Computed values

* Zr3Ir2RhIn3 (P-62m): PET-MAD-S 1.6 (machine-learned potential) lowest q = 0 optical phonon frequency ν_opt (minus sign if imaginary) 89.05 1/cm
* LaPd6As (#123): SCAN (remark: doubtful: it includes the strain energy of another functional's geometry) formation energy from the elements -0.49 eV atom⁻¹
* InSbSSe2 (#156), +0.5% uniaxial strain along [11-20]: DFT (LDA) theoretical band gap 0.15 eV
* Ba3As2S8 (#164), -1.5% biaxial strain in the (0001) plane: DFT-PBEsol atomic volume 25.0 Å³ per atom
* InGa3S4 (R3m): r²SCAN+D3(BJ) harmonic mean of the directional hole effective masses 0.449 mₑ
* Fe3Pd4Si (I4/mmm): DFT-r2SCAN (remark: not the ground state; doubtful: the run may have ended in a false, metastable or unconverged electronic or spin state) DOS within ~0.4 eV of EF 0.759 states/eV per atom
* In2AlPAs2 (#156), at 3 GPa: LAK harmonic mean of the directional hole effective masses 0.249 mₑ
* VIrRhCo (#47), at 8 GPa: DFT-HSE06 theoretical band gap 0.00 eV